Calculated properties

r²SCAN gives a Ga atom (bonded to 4 O; to 5 O without the defect; 3.27 Å from the defect) at an O vacancy holding one H (charge +1; as H on metal; the missing O was bonded to 4 In; nearest metals In at 2.1 Å, In at 2.2 Å, In at 2.3 Å, In at 3.0 Å and Ga at 3.3 Å) in amorphous oxide of In and Ga in the atomic ratio 3:1 (remark: not checked against measurements; a learned potential made the glass; without the cell's charged background, about 0.2 eV higher per unit of positive charge; with the core hole its sign may differ) an initial-state Ga 1s core-level shift (CLS) from the mean Ga binding energy in the defect-free film of 0.11 eV and a defect-induced initial-state shift in the Ga 1s binding energy of the same atom of -0.11 eV.

r2SCAN+rVV10 predicts that the reaction Si-O + NH3 → Si-NH2 + H-O of one molecule with one Si-O bond in non-crystalline Al2SiO5 (at one 1.57 Å bond picked for a low transition state, with the attacked Si bonded to 4 O, and the leaving O to 1 Si and 1 Al at an angle of 147° to the bond, at the transition state) (remark: a learned potential made the glass; other bonds change too; the attacked bond doesn't fully break) has an atoms-in-molecules (AIM) charge on the Si undergoing attack of 3.22 e, a partial charge (Bader) on the leaving O of -1.54 e, a partial charge (Bader) on the molecule's N of -1.51 e and a Bader effective charge of the H atom that undergoes transfer of 0.67 e.

optB88-vdW//rev-vdW-DF2 gives SiOH_ads on tungsten (110) (remark: the same calculation in rev-vdW-DF2 missed its lab check) an E_form (ref. H2O(g), SiH4(g), H2(g)) of -2.35 eV.

ωB97M-V//ωB97X-D3(BJ) gives the gas-phase ion-pair dissociation e⁻ + TaHCl2 → TaCl2⁺ + H⁻ + e⁻ (remark: not checked against measurements) a thermochemical threshold E_th(0 K) of 10.11 eV.

r²SCAN gives the Σ75 (7-51)[11-2] symmetric tilt grain boundary in rock-salt TiC (remark: not checked against measurements) a W_sep of 3.94 J/m2.

transition-state theory on r2SCAN+rVV10 predicts that the reaction O-H* + Ru(tmm)(CO)3 → O-Ru(CO)3(tmm·H)* (Ru(tmm)(CO)3 = tricarbonyl(trimethylenemethane)ruthenium) at a full inhibitor layer of pivalic acid (bound by tBuCOOH + OH* → C5H9O2* + H2O; 2.8 per nm²) on a-SiO2 with a surface OH coverage of 4.1 per nm² (A = 1.45 nm², P = 10 Pa) (remark: not checked against measurements; one patch of a glass that a learned potential made; the slab has a lower form; with estimated vibrations) has a log₁₀ of the Arrhenius prefactor for the surface reaction starting from the adsorbed state, in s⁻¹, at 250 °C of 11.9 and a common logarithm of the forward reaction rate coefficient (per second, from the adsorbed state) at 250 °C of -9.9.

rev-vdW-DF2//r2SCAN+rVV10 gives the reaction Hf* + 4 F* + 2 CO(g) → Hf vacancy + HfF4(CO)2(g) at a top Hf atom (originally bonded to 6 F) on non-crystalline HfF4 (lateral cell area of 1.39 nm²) (remark: not checked against measurements; one site of one small amorphous model) an energy of the overall reaction per atom removed of 1.73 eV.

HSE gives substitutional N on the O site in amorphous In-Zn-O (In:Zn = 1:2) (4-fold O site, pre-defect distances 1.96/2.03 Å to Zn and 2.06/2.46 Å to In) (remark: a learned potential made the glass; not checked against measurements, and a related check on crystals missed; a single hole may be bound too weakly; one site in one model) a trap depth E_c − E_t (+1/0) of 0.45 eV, a trap depth E_c − E_t (0/-1) of 0.66 eV, a trap level E_t − E_v (+1/0) of 1.49 eV and a trap level E_t − E_v (0/-1) of 1.27 eV.

transition-state theory on rev-vdW-DF2//r2SCAN+rVV10 predicts that Si2H6 adsorbed on Si(110) covered by a monolayer of hydrogen (one atom bound to each uppermost Si) (A = 1.25 nm², P = 10 Pa) (remark: not checked against measurements) has a log10 of the equilibrium fractional coverage by the intact molecule at 250 °C, ignoring reactions of -9.0.

r2SCAN with HSE06 band edges gives Cu on Sr's site in cubic SrTiO3 in Pm-3m (with the pure elements as reservoirs) (remark: not checked against measurements) a midgap formation energy of 6.88 eV and a stable charge state q at midgap E_F of 0.00 e.

r2SCAN with a full core hole predicts that an O atom (of a hydroxyl; neighbours In at 2.13 Å (which has 6 O), In at 2.25 Å (6 O), In at 2.34 Å (6 O); H at 1.008 Å; 1.01 Å from the defect) at interstitial H (charge +1; as a hydroxyl; nearest metals Zn at 2.2 Å, In at 2.6 Å, In at 2.7 Å, In at 2.8 Å and In at 2.9 Å) in amorphous multicomponent oxide with In, Ga and Zn cations in a mole ratio of 10:1:1 (broadened by 1 eV, energy scale aligned to the experimental peak of ZnO) (remark: such values missed their lab check; a learned potential made the glass) has an onset energy of the oxygen K-edge NEXAFS spectrum at the 0.25 Mb level of 533.19 eV, a center of mass of the O K-edge XAS spectrum between 528 and 548 eV of 539.59 eV, an O K-edge XANES peak energy (peak 1 of 2) of 534.7 eV and an energy of the 2nd of 2 maxima in the oxygen K-edge X-ray absorption spectrum of 539.9 eV.

LAK on r2SCAN geometries predicts that an O atom (bonded to 2 Ga and 1 Zn; 2.24 Å from the defect) at an O vacancy holding one H (charge -1; as H on metal; the missing O was bonded to 2 Ga and 2 Zn; nearest metals Zn at 1.9 Å, Ga at 2.1 Å, Ga at 2.1 Å, Zn at 2.2 Å and Zn at 3.2 Å) in amorphous oxide of Ga and Zn in the atomic ratio 1:1 (remark: such values missed their lab check; a learned potential made the glass; metals trap two of the electrons, and in HSE06 such forms are almost never as stable as charge +1) has a ¹⁷O quadrupole coupling constant (C_Q) of 5.15 MHz.

rev-vdW-DF2 predicts that SiH2 adsorbed on the Ni/Si-terminated NiSi(111) surface has a net charge of the adsorbed species by Bader analysis of 0.06 e, a Δφ on adsorption at 1.16 nm² per adsorbate of -0.08 eV and an upper end of the adsorbate's harmonic vibrational spectrum of 2112 cm-1.

HSE06 on r2SCAN geometries gives a Zn atom (bonded to 4 O at 1.92 to 2.02 Å) in a-InGaZnO4 model prepared by cooling at 3 K/ps (quenched, defect-free, sample ID 3) (remark: such values missed their lab check; a learned potential made the glass) a C_Q(⁶⁷Zn) of 25.9 MHz.

transition-state theory on rev-vdW-DF2//r2SCAN+rVV10 gives (1-ethyl-1,4-cyclohexadiene)(ethylbenzene)ruthenium adsorbed on a full inhibitor layer of bis(dimethylamino)dimethylsilane (bound by SiMe2(NMe2)2 → SiC6H17N2* + ½ H2; 1.9 per nm²) on clean Ru(0001) (A = 1.57 nm², P = 10 Pa) (remark: not checked against measurements; with estimated vibrations) a log10 of the equilibrium fractional coverage by the intact molecule at 250 °C, ignoring reactions of -9.5.

ωB97X-D3(BJ) gives gaseous SnS2 (name: tin disulfide) a Sn–S distance (center to ligand) of 2.160 Å and a sulfur–tin–sulfur angle of 180 deg.

harmonic transition-state theory on optB88-vdW//rev-vdW-DF2 gives the dissociation of adsorbed CH3C(CH2)CH3 into adsorbed CH3C(CH2)CH2 and H on Mo/N-terminated β-Mo2N(001) (remark: the same calculation in rev-vdW-DF2 missed its lab check on barriers) a log10 of the rate constant of the forward reaction in s⁻¹ at 200 °C of 8.8, a log10 of the rate constant of the forward reaction in s⁻¹ at 300 °C of 9.5, a log10 of the rate constant of the forward reaction in s⁻¹ at 400 °C of 10.0, a log10 of the reverse reaction rate per site in s⁻¹ at unit coverages and 300 °C of 5.4 and a log10 γ at 300 °C, γ = reaction probability per gas-surface collision of 0.0.

RPBE predicts that the asymmetric 60° (-3 3 -4)/(0 3 -1) GB in θ-phase CuAl2 (remark: not checked against measurements; sensitive to the k-points) has a grain-boundary energy γ_GB of 0.26 J/m2.

RPBE//rev-vdW-DF2 gives the reaction Rh(C2H4)2(acac)(g) + 3 H2O(g) → Rh(s) + 2 C2H4(g) + 5 CO(g) + 13/2 H2(g) (acac: acetylacetonate) (remark: this method missed its lab check, putting depositions too far uphill) a reaction energy without zero-point or thermal corrections of 7.17 eV, a reaction Gibbs energy at 200 °C with all gaseous species at partial pressures of 1 bar of -0.75 eV, a reaction Gibbs energy at 300 °C with all gaseous species at partial pressures of 1 bar of -2.06 eV and a reaction Gibbs energy at 400 °C with all gaseous species at partial pressures of 1 bar of -3.37 eV.

PBE0-D3(BJ)//ωB97X-D3(BJ) gives the SiH3O⁻ + SiCl fragmentation channel in DEA to gaseous SiCl(OSiH3) (remark: not checked against measurements) a thermochemical threshold E_th(0 K) of 2.20 eV.

ωB97M-V//ωB97X-D3(BJ) predicts that e + HfF3(OH) → F + HfF2(OH)+ + 2e (dissociative ionization, gas phase) (remark: not checked against measurements) has a thermochemical threshold E_th(0 K) of 14.35 eV.

LDA predicts that Pca2₁ Hf0.5Zr0.5O2 with 6.25% Be on cation sites, compensated by vacancies on 3.12% of O sites (zero stress, single Hf15Zr15Be2O62 SQS, single domain, axis 1 ∥ long axis, axis 3 ∥ P (fluorite reference)) (remark: not checked against measurements) has a piezoelectric stress constant e33 of -0.58 C m⁻², a piezoelectric stress constant e31 of -0.35 C m⁻², a piezoelectric stress constant e32 of -0.86 C m⁻², a piezoelectric stress constant e15 of 0.12 C m⁻² and a piezoelectric stress constant e24 of 0.86 C m⁻².

LAK ΔSCF on r2SCAN geometries predicts that the O atom (of those within 4 Å) whose 1s level changes most at an O vacancy (charge +2) in amorphous In-Zn oxide (In:Zn = 2:1) (remark: not checked against measurements; a learned potential made the glass; without the cell's charged background, about 0.2 eV higher per unit of positive charge; some sites include a lasting rearrangement of the glass) has a mean O 1s binding energy of 8 sites minus that of all O atoms in the defect-free film of 0.42 eV, an O 1s BE shift vs. the defect-free film's O mean (lowest of 8 sites) of 0.05 eV, an O 1s BE shift vs. the defect-free film's O mean (highest of 8 sites) of 1.08 eV, a mean core-level binding-energy shift ΔE_B of O 1s (3 sites bonded to 3 In and 1 Zn, zero at the O average of the defect-free film) of 0.32 eV and a mean shift in O 1s core-electron binding energy (ΔCEBE) across the 3 sites whose first coordination shell is 4 In, measured from the O average in the defect-free film of 0.65 eV.

r2SCAN + T-matrix and Boltzmann transport gives the Fe_i defect in 4H-SiC in P63mc (polytype 4H, defect charge +2, defect conc. 1E20/cm3, excl. free-carrier scattering, directional avg.) (remark: this method missed its lab check on dopants that give free carriers; the defect's scattering is probably a little low) a lattice thermal conductivity κ_L at 300 K for a boundary mean free path of 20 nm of 24.0 W/m·K, a lattice thermal conductivity κ_L at 300 K for a boundary mean free path of 100 nm of 51.8 W/m·K and a lattice thermal conductivity κ_L at 300 K for a boundary mean free path of 1000 nm of 104 W/m·K.

DLPNO-CCSD(T)/CBS//B3LYP-D4 plus ωB97M-V/SMD solvation predicts that HF2⁻-induced splitting of Si(OSiH3)2(OH)-OH (SiO2 model cluster) at its Si–O bond under aqueous conditions (plus 3 explicit H2O, etchant conc. 1 M, proceeding associatively) (remark: this method missed its lab check) has an activation free energy at 25 °C (largest rise from the reactants or any earlier minimum) of 56.7 kJ/mol and a log10 of the Eyring rate constant per bond (s⁻¹) at 25 °C and 1 M etchant of 2.9.

r2SCAN-D4/SMD//B3LYP-D4 gives the cleavage of the Si–N bond of the silicon nitride cluster model Si(NH2)2F-NHSiH3 by HF in aqueous solution (plus 6 explicit H2O, etchant conc. 1 M, proceeding associatively) (remark: this method missed its lab check; the change with temperature is unreliable; probably overstates the barrier, as another protonated group would leave first; ωB97M-V's Si-N barriers are far below those from measured etch rates) a log10 of the Eyring rate constant per bond (s⁻¹) at 80 °C and 1 M etchant of 4.8.

r²SCAN gives Ti_Ga-C_O in β-Ga2O3 in C2/m (charge +1, at a 3-fold site of O and a 6-fold site of Ga, Cs symmetry, atom: the defect's C, with 1 O, 2 Ga and 1 Ti as neighbours) a largest wavenumber from the one-atom partial Hessian (rest of the lattice frozen) of 741 cm-1, a second-highest vibrational wavenumber from the single-atom partial Hessian (all other atoms frozen) of 706 cm-1 and an Einstein wavenumber along the softest principal axis (all other atoms fixed) of 633 cm-1.

r2SCAN+rVV10 gives rutile TiO2 with 1 Hf for Ti in 8 formula units ((101) film clamped to the lattice of RuO2, space group P-1, the ideal rutile cell's axes) (remark: not checked against measurements; for one orientation of the dopants) a unit cell parameter a of 4.626 Å, a cell length b of 4.466 Å, a lattice constant c of 3.001 Å, a volume per formula unit of 30.99 Å3 and a maximum angular distortion of the unit cell from 90° of 1.7 deg.

r2SCAN+rVV10 predicts that a free-standing (111) slab of nonpolar orthorhombic (Pbcn) HfO2 with 8 cation layers (indexing cell: 4.9 × 5.7 × 5.2 Å, adsorbates: none) (remark: not checked against measurements) has an interlayer spacing between cation layers 1 and 2 (numbered from the surface, averaged over both faces) of 3.019 Å, an interlayer spacing between cation layers 2 and 3 (numbered from the surface, averaged over both faces) of 3.032 Å, an interlayer spacing between cation layers 3 and 4 (numbered from the surface, averaged over both faces) of 3.026 Å and an interlayer spacing between cation layers 4 and 5 (numbered from the surface, averaged over both faces) of 3.027 Å.

PBEsol on rescaled r2SCAN geometries predicts that Ni2Si in Pnma has a formation energy from the elements of -0.63 eV atom⁻¹. In the lab, Ni2Si (Pnma) shows a formation enthalpy of -33.6 kcal/mol (δ, orthorhombic).

rev-vdW-DF2 predicts that Si-terminated PtSi(011) bearing a SiH3 adlayer (axes b < a < c) (simulation cell of 1.58 nm² in the surface plane) has a φ (coverage 5.1 nm⁻²) of 4.71 eV, a Bader net charge per adsorbed species (mean) at 5.1/nm² of 0.11 e, a φ (coverage 5.7 nm⁻²) of 4.74 eV, a Bader net charge per adsorbed species (mean) at 5.7/nm² of 0.14 e, a φ (coverage 6.3 nm⁻²) of 4.73 eV and a Bader net charge per adsorbed species (mean) at 6.3/nm² of 0.17 e.

r2SCAN + T-matrix and Boltzmann transport gives the Y_Al defect in sapphire (Al2O3) (defect charge q = 0, orientation-averaged) (remark: this method missed its lab check) a defect concentration giving Δκ_L/κ_L,0 = −10% at 300 K of 1.9e+19 cm^-3 and a defect concentration giving Δκ_L/κ_L,0 = −50% at 300 K of 3.6e+20 cm^-3.